Simulation summary

DFT (PBEsol) run on Sc2In2S(11-20) surface in R-3m, #166, film 7.0 angstroms in thickness finished: surface formation energy = 0.97 J/m2
r²SCAN+rVV10 run on Cs2MnF2Cl4(100) surface in I4/mmm, #139, film 10.3 angstroms in thickness (remark: doubtful: it includes the strain energy of another functional's geometry) finished: surface formation energy = 0.18 J/m2
r2SCAN meta-GGA run on BaMgH4 in Cmcm, (110) surface, 11.8 Å film finished: surface formation energy = 0.59 J/m2
DFT (PBEsol) run on YIrBi in P-62m, (10-10) surface, 6.6 Å film finished: surface formation energy = 1.16 J/m2
HSE03 run on Nb2Co7(001) surface in C2/m, #12, film 5.8 angstroms in thickness (remark: doubtful: it includes the strain energy of another functional's geometry) finished: surface formation energy = 2.15 J/m2
DFT (PBEsol) run on RuPt3(110) surface in P4/mmm, #123, film 5.8 angstroms in thickness finished: surface formation energy = 2.56 J/m2
HSE06 hybrid DFT run on Au3Ge2(010) surface in P-1, #2, film 10.5 angstroms in thickness (remark: doubtful: it includes the strain energy of another functional's geometry) finished: surface formation energy = 0.51 J/m2
r2SCAN meta-GGA run on La2H5(110) surface in I4_1/amd, #141, film 9.7 angstroms in thickness (remark: doubtful: it includes the strain energy of another functional's geometry) finished: surface formation energy = 0.87 J/m2
HSE06 hybrid DFT run on YbCuAs2 in P4/nmm, (100) surface, 7.8 Å film (remark: doubtful: it includes the strain energy of another functional's geometry) finished: surface formation energy = 0.77 J/m2
SevenNet-l3i5 (machine-learned potential) run on Mg2Pd4Sn3 in C2/m, (001) surface, 9.1 Å film finished: surface formation energy = 0.56 J/m2
HSE06 hybrid DFT run on Cs2PdAuO4(010) surface in Amm2, #38, film 5.2 angstroms in thickness (remark: doubtful: it includes the strain energy of another functional's geometry) finished: surface formation energy = 0.11 J/m2
DFT (PBEsol) run on Ba2ThS6 in P42/nmc, (100) surface, 5.5 Å film finished: surface formation energy = 0.46 J/m2
DFT-LDA run on Mn2Ga5(100) surface in P4/mbm, #127, film 8.7 angstroms in thickness (remark: doubtful: it includes the strain energy of another functional's geometry) finished: surface formation energy = 1.56 J/m2
r2SCAN meta-GGA run on RuPtP in F-43m, (110) surface, 15.7 Å film finished: surface formation energy = 1.83 J/m2
r2SCAN meta-GGA run on Nb5GaSn2 in C2/c, (100) surface, 10.6 Å film finished: surface formation energy = 2.01 J/m2
r2SCAN meta-GGA run on TiAlN2(11-20) surface in R-3m, #166, film 8.7 angstroms in thickness finished: surface formation energy = 3.12 J/m2